First-principles data

Compound	Symmetry	Functional	Result
GaCa<sub>3</sub>N<sub>3</sub>	P4/mmm	DFT-HSE06	C<sub>44</sub> 26.64 GPa; Voigt-Reuss-Hill Poisson ratio ν<sub>VRH</sub> 0.277; v<sub>L</sub> (polycrystal) 6.212 km s⁻¹; polycrystalline transverse sound velocity 3.453 km s⁻¹; Debye characteristic temperature from elastic data 450.2 K
Na<sub>4</sub>KF<sub>5</sub>	R-3m	PET-MAD-S 1.6 (machine-learned potential)	C<sub>44</sub> 36.56 GPa; Voigt-Reuss-Hill Poisson ratio ν<sub>VRH</sub> 0.243; v<sub>L</sub> (polycrystal) 5.543 km s⁻¹; polycrystalline transverse sound velocity 3.227 km s⁻¹; Debye characteristic temperature from elastic data 449.3 K
Cs2SnCl4I2	I4/mmm	PET-OMat-S+D3(BJ) (machine-learned potential)	C<sub>44</sub> 6.94 GPa; largest normal-mode wavenumber at the simulation cell's Brillouin-zone center 267.4 cm⁻¹; Voigt-Reuss-Hill Poisson ratio ν<sub>VRH</sub> 0.274; v<sub>L</sub> (polycrystal) 2.307 km s⁻¹; polycrystalline transverse sound velocity 1.288 km s⁻¹; Debye characteristic temperature from elastic data 129.5 K
TiAg<sub>3</sub>F<sub>7</sub>	R3m	PET-MAD-S 1.6 (machine-learned potential)	C<sub>44</sub> 18.17 GPa; Voigt-Reuss-Hill Poisson ratio ν<sub>VRH</sub> 0.373; v<sub>L</sub> (polycrystal) 3.947 km s⁻¹; polycrystalline transverse sound velocity 1.774 km s⁻¹; Debye characteristic temperature from elastic data 252.4 K
Al<sub>3</sub>Cd<sub>2</sub>Sr	P6/mmm	PET-OMAD-S (machine-learned potential)	C<sub>44</sub> 23.38 GPa; Voigt-Reuss-Hill Poisson ratio ν<sub>VRH</sub> 0.306; v<sub>L</sub> (polycrystal) 4.165 km s⁻¹; polycrystalline transverse sound velocity 2.202 km s⁻¹; Debye characteristic temperature from elastic data 261.6 K
AlIn<sub>6</sub>N<sub>6</sub>Sb	R3m	MACE-MPA-0 (machine-learned potential)	C<sub>44</sub> 12.78 GPa; Voigt-Reuss-Hill Poisson ratio ν<sub>VRH</sub> 0.310; v<sub>L</sub> (polycrystal) 3.833 km s⁻¹; polycrystalline transverse sound velocity 2.012 km s⁻¹; Debye characteristic temperature from elastic data 254.4 K
Ga<sub>3</sub>NPSb	P3m1	MACE-MPA-0 (machine-learned potential)	C<sub>44</sub> 20.71 GPa; Voigt-Reuss-Hill Poisson ratio ν<sub>VRH</sub> 0.374; v<sub>L</sub> (polycrystal) 3.937 km s⁻¹; polycrystalline transverse sound velocity 1.768 km s⁻¹; Debye characteristic temperature from elastic data 218.0 K
MoVS2Se2	P3m1	HSE06+D3(BJ)	C<sub>44</sub> 25.08 GPa; maximum local spin moment 1.064 μB; Voigt-Reuss-Hill Poisson ratio ν<sub>VRH</sub> 0.216
MgZrIrIn	F-43m	DFT-PBEsol	C<sub>44</sub> 97.13 GPa; Voigt-Reuss-Hill Poisson ratio ν<sub>VRH</sub> 0.335
Ta2Ni3Ir	R-3m	DFT-PBEsol	C<sub>44</sub> 127.2 GPa; Voigt-Reuss-Hill Poisson ratio ν<sub>VRH</sub> 0.299; v<sub>L</sub> (polycrystal) 5.363 km s⁻¹; polycrystalline transverse sound velocity 2.869 km s⁻¹; Debye characteristic temperature from elastic data 403.0 K
Zn<sub>2</sub>CdMg<sub>3</sub>O<sub>6</sub>	P3m1	PET-MAD-S 1.6+D3(BJ) (machine-learned potential)	C<sub>44</sub> 29.92 GPa; Voigt-Reuss-Hill Poisson ratio ν<sub>VRH</sub> 0.374; v<sub>L</sub> (polycrystal) 6.128 km s⁻¹; polycrystalline transverse sound velocity 2.748 km s⁻¹; Debye characteristic temperature from elastic data 399.3 K
Al<sub>5</sub>In<sub>3</sub>P<sub>6</sub>As<sub>2</sub>	R3m	PET-MAD-S 1.6 (machine-learned potential)	C<sub>44</sub> 33.41 GPa; Voigt-Reuss-Hill Poisson ratio ν<sub>VRH</sub> 0.273; Vickers hardness (empirical model) 5.724 GPa; v<sub>L</sub> (polycrystal) 5.750 km s⁻¹; polycrystalline transverse sound velocity 3.211 km s⁻¹; Debye characteristic temperature from elastic data 374.2 K
Sn<sub>2</sub>Pb<sub>2</sub>S<sub>3</sub>Se	R-3m	DFT-PBEsol	C<sub>44</sub> 51.39 GPa; Voigt-Reuss-Hill Poisson ratio ν<sub>VRH</sub> 0.266; v<sub>L</sub> (polycrystal) 3.892 km s⁻¹; polycrystalline transverse sound velocity 2.199 km s⁻¹; Debye characteristic temperature from elastic data 247.9 K
SrCrO4	I41/amd	PET-MAD-S 1.6 (machine-learned potential)	C<sub>44</sub> 25.27 GPa; Voigt-Reuss-Hill Poisson ratio ν<sub>VRH</sub> 0.333; v<sub>L</sub> (polycrystal) 5.237 km s⁻¹; polycrystalline transverse sound velocity 2.623 km s⁻¹; Debye characteristic temperature from elastic data 352.1 K
TaTiGe	I4/mmm	MACE-MPA-0 (machine-learned potential)	C<sub>44</sub> 71.31 GPa; Voigt-Reuss-Hill Poisson ratio ν<sub>VRH</sub> 0.371
SnRb<sub>2</sub>Cl<sub>4</sub>Br<sub>2</sub>	I4/mmm	PET-MAD-S 1.6+D3(BJ) (machine-learned potential)	C<sub>44</sub> 12.60 GPa; Voigt-Reuss-Hill Poisson ratio ν<sub>VRH</sub> 0.275; v<sub>L</sub> (polycrystal) 2.783 km s⁻¹; polycrystalline transverse sound velocity 1.550 km s⁻¹; Debye characteristic temperature from elastic data 165.7 K